Computed values

When cubic MgHfIrTl [F4̄3m] is calculated with PBEsol+D3(BJ)-ATM, the lowest optical phonon at the zone centre (negative if imaginary) is 128.6 cm⁻¹ and the birefringence (extraordinary less ordinary index) is 0.000. When CoGe2 [Fm-3m] is calculated with LAK, the density of states within about 0.2 eV of the Fermi level is 0.449 states/eV per atom and the mean Fermi velocity is 6.354 10⁵ m/s. When trigonal ordered MgS₀.₅Te₀.₅ [P3m1] is calculated with PBEsol on HSE06 bands + SOC, the electron mobility at 300 K (mean over directions) is 210.3 cm²/(V s), the electron mobility at 300 K (in the basal plane) is 205.7 cm²/(V s), the electron mobility at 300 K (along c) is 219.6 cm²/(V s), the electron mobility at 300 K (in the strained plane, on average) is 205.7 cm²/(V s), the electron mobility at 300 K (normal to the strained plane) is 219.6 cm²/(V s) and the hole mobility at 300 K (mean over directions) is 34.38 cm²/(V s). When trigonal ordered Sc₀.₅Ga₀.₂₅Al₀.₂₅N [P3m1] is calculated with r2SCAN meta-GGA, the lowest optical phonon at the zone centre (negative if imaginary) is 104.2 cm⁻¹. We ran r2SCAN+SOC on tetragonal TaNbAg [P4/nmm] and found that its energy of formation is 0.14 eV per atom. When tetragonal VMnSe₂ [P4̄m2] is calculated with HSE06+D3(BJ), the calculated band gap is 0.00 eV. When monoclinic VW₂CN₂ [C2] is calculated with rMGGAC (remark: doubtful: the run may have ended in a false, metastable or unconverged electronic or spin state), the density of states within about 0.2 eV of the Fermi level is 0.357 states/eV per atom. When hexagonal ordered Si₀.₅Ge₀.₅ [P6₃mc] is calculated with HSE06 hybrid DFT, the calculated band gap is 1.10 eV. Experiment gives Si0.5Ge0.5 (alloy, amorphous) an optical gap of 1.45 eV (film, hydrogenated a-Si,Ge:H, about 50 at.% Ge, glow discharge, Tauc plot). When rhombohedral ordered CaTe₀.₂₅Se₀.₇₅ [R3̄m] (keeping the Sr₄TeSe₃ lattice) is calculated with HSE06 hybrid DFT, the calculated smallest direct gap is 2.750 eV. When Ti2GaN [R-3m] is calculated with TM, the volume is 12.9 Å³ per atom. When cubic LiAgSe [F4̄3m] is calculated with HSE06 hybrid DFT, the calculated band gap is 1.23 eV. When hexagonal Zn₄InGaO₇ [P6₃/mmc] ((112̄0)-plane biaxial strain: -1.2%) is calculated with DFT (PBEsol) (remark: doubtful), the mean electronic relative permittivity is 4.759 and the long-wavelength refractive index (mean over directions) is 2.181. We ran HISS on cubic FeIrRhGe [F4̄3m] and found that its density of states within about 0.2 eV of the Fermi level is 0.465 states/eV per atom, its spin polarisation near the Fermi level is -70.22 % and its largest spin moment on one atom is 3.632 μB. When HfSiO4 [I41/amd] is calculated with HSE06 hybrid DFT, the calculated smallest direct gap is 7.627 eV. When ZrSi [Cmcm] is calculated with LAK (remark: doubtful: it includes the strain energy of another functional's geometry), the energy of formation is -0.48 eV per atom. Measurements on ZrSi (phase not stated) find a formation enthalpy of -155 kJ/mol (298 K). We ran AK13 on zinc-blende cadmium monoxide (pressurized to 9 GPa) and found that its calculated band gap is 0.95 eV. As measured, CdO (Fm-3m) at ambient pressure has an optical gap of 2.2 eV. When hexagonal ordered SnSe₁.₅Te₀.₅ [P6̄m2] is calculated with rVV10 (remark: doubtful), the density of states within about 0.4 eV of the Fermi level is 0.520 states/eV per atom. When NbRuNiAl [F-43m] is calculated with PET-OMat-S (machine-learned potential) (remark: without LO-TO splitting), the top optical phonon is 284 cm⁻¹. We ran Stillinger-Weber (force field) on Hg2Zn3S2Te3 [R3m] (+1% biaxial strain in the (10-10) plane) and found that its lowest optical phonon at the zone centre (negative if imaginary) is 29.37 cm⁻¹. When tetragonal V₂W₂CN [I4̄m2] is calculated with r2SCAN meta-GGA, the density is 12.10 g/cm³, the mean distance to the nearest neighbour is 2.045 Å, the lattice constant a is 4.198 Å, the lattice constant c is 7.722 Å and the mean distance from the V site to its 3 nearest neighbours is 2.081 Å. We ran r2SCAN+D3(BJ) on Bi2S2Se [R-3m] (+0.8% uniaxial strain along [1-100]) and found that its lowest optical phonon at the zone centre (negative if imaginary) is 41.96 cm⁻¹. When orthorhombic W₃S₈O [Cmmm] (pressurized to 6 GPa) is calculated with r2SCAN meta-GGA (remark: without LO-TO splitting), the top optical phonon is 574 cm⁻¹. When monoclinic ordered Zn₀.₅Cd₀.₅P₂ [Pc] ([010], [001] shear strain component = +4.5%) is calculated with MS1, the calculated smallest direct gap is 2.198 eV. When monoclinic Ir₂Ag₅ [C2/m] is calculated with DFT (PBEsol), the elastic Debye temperature is 245.3 K. When HfZr2B6 [P6/mmm] is calculated with optB86b-vdW, the density of states within about 0.2 eV of the Fermi level is 0.099 states/eV per atom. When tetragonal AlB₂N₃ [P4̄m2] ((001)-plane biaxial strain: +1%) is calculated with OFR2, the volume is 7.5 Å³ per atom. When Ir2Au [Fd-3m] is calculated with DFT (PBEsol), the calculated band gap is 0.00 eV. We ran HSE06+BSE on rhombohedral LiZnSeCl [R3m] and found that its refractive index at 589 nm with excitons is 2.372. When orthorhombic Al₂Ga₂P₂BiSb [Pmm2] is calculated with DFT (PBEsol), the bulk modulus is 62 GPa. We ran MACE-MPA-0 (machine-learned potential) on hexagonal Ca₃AlAsO₃ [P6₃/mmc] and found that its volume is 19.8 Å³ per atom. We ran DFT (PBEsol) on monoclinic KZnHgAlS₄ [C2] and found that its volume is 23.2 Å³ per atom. We ran PET-OMAD-S+D3(BJ) (machine-learned potential) on tetragonal In₄NAs₂Sb [I4̄2m] (pressurized to 0.5 GPa) (remark: without LO-TO splitting) and found that its top optical phonon is 505 cm⁻¹.